First-principles data

ZnNiSb2S5 in Pm; r2SCAN+rVV10; magnetic moment: 0.00 μB per atom